Calculated properties

[PBE] niobium molybdenum oxide (NbMoO4) (space group Cmmm, No. 65), on the lattice of NbTiO4: magnetic moment per atom = 0.25 Bohr magnetons per atom
[r²SCAN] manganese nickel vanadium oxide (MnNi2V3O9) (space group Cmc2_1, No. 36): magnetic moment per atom = 0.80 Bohr magnetons per atom